DFT results

When the reaction Ru(dmbd)(CO)3 → Ru(dmbd)(CO)2* + CO (Ru(dmbd)(CO)3 = tricarbonyl(2,3-dimethylbutadiene)ruthenium) at a full inhibitor layer of acetic acid (bound by AcOH + OH* → C2H3O2* + H2O; 0.7 per nm²) on SiOCH model surface of methylated a-SiO2 (2.8 Si-CH3/nm², 1.4 OH/nm²) (in-plane cell area 1.45 nm²) is calculated with rev-vdW-DF2//r²SCAN+rVV10 (remark: not checked against measurements; an unconfirmed saddle; one patch of a glass that a learned potential made; the slab may have a lower form), the E_TS − E(separated reactants) is 1.15 eV, the ΔE‡ (from the adsorbed state) is 1.67 eV and the ΔE_TS, inhibited minus uninhibited surface, each at its best site is 0.18 eV.
When the reaction N-H* + Hf(NMe2)4 → N-Hf(NMe2)3* + HNMe2 (Hf(NMe2)4 = tetrakis(dimethylamido)hafnium) at a full inhibitor layer of bis(dimethylamino)dimethylsilane (bound by SiMe2(NMe2)2 + H* → SiC4H12N* + C2H7N; 2.0 per nm²) on OH/NH-covered β-Si3N4(0001), with 6.0 OH nm⁻² and 6.0 NH nm⁻² (in-plane cell area 1.50 nm²) is calculated with r²SCAN+rVV10 (remark: not checked against measurements; a surface atom is drawn up, over an unknown barrier; from a constrained structure, not a true saddle; other bonds change too; the slab has a lower form), the E_TS − E(separated reactants) is 4.37 eV, the ΔE‡ (from the adsorbed state) is 4.94 eV and the ΔE_TS, inhibited minus uninhibited surface, each at its best site is 4.72 eV.
We ran r²SCAN+rVV10 on the reaction [C2H3N3]* + Mo(CO)6 → [C2H3N3]Mo(CO)5* + CO at a full inhibitor layer of 1,2,4-triazole (bound by triazole → C2H3N3*; 2.6 per nm²) on bare Mo(110) (1.54 nm² cell) (remark: not checked against measurements; from a constrained structure, not a true saddle) and found that its E_TS − E(separated reactants) is 0.28 eV and its ΔE‡ (from the adsorbed state) is 0.91 eV.
We ran r²SCAN+rVV10 on the reaction RuCp2 → C10H9Ru* + H* (by C-H scission; RuCp2 = bis(cyclopentadienyl)ruthenium) at a full inhibitor layer of 3-hexyne (bound by hexyne → C6H9* + ½ H2; 3.2 per nm²) on bare Ru(0001) (1.57 nm² cell) (remark: not checked against measurements; a higher saddle may lie on the way; the inhibitors move aside, over an unknown barrier) and found that its E_TS − E(separated reactants) is 2.18 eV, its ΔE‡ (from the adsorbed state) is 2.85 eV and its ΔE_TS, inhibited minus uninhibited surface, each at its best site is 4.26 eV.
We ran r²SCAN+rVV10 on the reaction O-[C3H9Si]* + MoO2Cl2 → O-MoOCl2(O[C3H9Si])* at a full inhibitor layer of chlorotrimethylsilane (bound by SiMe3Cl + H* → SiC3H9* + HCl; 2.7 per nm²) on amorphous Al2O3 with 7.2 OH per nm² (1.11 nm² cell) (remark: not checked against measurements; one patch of a glass that a learned potential made; the slab has a lower form) and found that its E_TS − E(separated reactants) is 0.83 eV, its ΔE‡ (from the adsorbed state) is 1.46 eV and its energy change of reaction from isolated reactants to adsorbed products is -0.49 eV.
When the reaction SiH3(NiPr2) → SiH2(NiPr2)* + H* (SiH3(NiPr2) = (diisopropylamino)silane) at a full inhibitor layer of butanethiol (bound by BuSH → C4H9* + S* + ½ H2; 2.7 per nm²) on clean tungsten (110) surface (in-plane cell area 1.48 nm²) is calculated with optB88-vdW//r²SCAN+rVV10 (remark: not checked against measurements; a higher saddle may lie on the way; the inhibitors move aside, over an unknown barrier), the E_TS − E(separated reactants) is -1.33 eV and the ΔE‡ (from the adsorbed state) is 0.11 eV.
We ran optB88-vdW//r²SCAN+rVV10 on the reaction [C2H5O]* + HfCp(NMe2)3 → NMe2* + [C2H5O]Hf(C5H5)(NMe2)2 (HfCp(NMe2)3 = (cyclopentadienyl)tris(dimethylamido)hafnium) at a full inhibitor layer of ethanol (bound by EtOH + OH* → C2H5O* + H2O; 5.9 per nm²), less one molecule per cell, on amorphous HfO2 film surface with an areal OH density of 6.7/nm² (in-plane cell area 1.19 nm²) (remark: not checked against measurements; a higher saddle may lie on the way; from a constrained structure, not a true saddle; one patch of a glass that a learned potential made; the constraint may raise the top) and found that its E_TS − E(separated reactants) is 1.92 eV and its ΔE‡ (from the adsorbed state) is 3.12 eV.
We ran r²SCAN+rVV10 on the reaction [C6H6N]* + Ru(EtCp)2 → EtCp* + [C6H6N]Ru(EtCp)* (Ru(EtCp)2 = bis(ethylcyclopentadienyl)ruthenium) at a full inhibitor layer of aniline (bound by aniline + OH* → C6H6N* + H2O; 2.3 per nm²) on hydroxylated monoclinic ZrO2(-111), with 4.5 bridging OH per nm² (1.33 nm² cell) (remark: not checked against measurements; from a constrained structure, not a true saddle) and found that its E_TS − E(separated reactants) is 1.06 eV and its ΔE‡ (from the adsorbed state) is 2.07 eV.
When the reaction MoF6 → MoF5* + F* at a full inhibitor layer of butylphosphonic acid (bound by BuPO3H2 → PC4H10O3* + ½ H2; 5.6 per nm²) on TiN (100), bare (in-plane cell area 1.78 nm²) is calculated with rev-vdW-DF2//r²SCAN+rVV10 (remark: not checked against measurements; from a constrained structure, not a true saddle; its electronic state is in doubt), the E_TS − E(separated reactants) is 5.82 eV and the ΔE_TS, inhibited minus uninhibited surface, each at its best site is 9.44 eV.
When the reaction Si-CH3 + NH3 → Si-NH2 + CH4 of one molecule with one Si-CH3 bond in hydrogenated amorphous silicon carbide (SiC:H) with 42% H (modelled as Si40C44H60) (mean over 3 typical bonds) is calculated with r²SCAN on r²SCAN+rVV10 geometries (remark: barely checked against measurements; the glass is a bond-switching model; probably about 0.2 eV too low, to judge by coupled cluster on molecules), the energy of the transition state with respect to the separated reactants (free molecule and glass) is 2.86 eV and the ΔE‡ relative to the molecule's lowest minimum beside the bond is 2.60 eV.